Simulation summary

| crystal | symmetry | case | method | result |
|---|---|---|---|---|
| K5AgO2Se | P4/mmm, #123 | - | AK13 | one-third of the trace of the high-frequency dielectric tensor 2.640; static refractive index n(0) averaged over directions 1.625 |
| MoIrCo5Al | Amm2, #38 | (100) biaxial strain, ε = -1.5% | r2SCAN meta-GGA | ΔE vs. the undeformed cell 9.262 meV atom⁻¹; direction-averaged in-plane stress σip (positive for tension) -8.442 GPa |